{"compound": "tetragonal BaCa2Au2 intermetallic", "space_group": "I4/mmm", "system": "(100) face, 7.2 Å slab", "method": "PBEsol", "surface energy γ [J/m²]": 0.55}